Calculated properties

The (001) surface of TlAlCr2O8 (C2/m) was studied in band alignment (HSE06, as a correction to r²SCAN), where its conduction-band discontinuity ΔE<sub>C</sub> with respect to InP (HSE06 hybrid functional) equals 0.40 eV, its HSE06 VBO for holes coming from InP equals 1.76 eV and its barrier height min(Φ<sub>e</sub>, Φ<sub>h</sub>) from InP at the HSE06 level equals 0.40 eV.

Within band alignment (HSE06, as a correction to r²SCAN), the (11-20) surface of La2GaAlO6 (R-3) (against: InP) is found to have a conduction-band discontinuity ΔE<sub>C</sub> with respect to InP (HSE06 hybrid functional) of 2.51 eV, a HSE06 VBO for holes coming from InP of 1.89 eV and a barrier height min(Φ<sub>e</sub>, Φ<sub>h</sub>) from InP at the HSE06 level of 1.89 eV.